r²SCAN+rVV10 run on monoclinic Sn4H8N2S2 (C2/c, #15), (001) biaxial strain, ε = -1% finished: longest distance from H to its first shell of neighbours = 1.720 Å, strain normal to the (001) plane = 0.391 %
r²SCAN+D3(BJ) run on monoclinic C8H18N2O4 (C2/m, #12), at p = 2 GPa finished: longest distance from H to its first shell of neighbours = 1.091 Å, change in volume = -9.420 %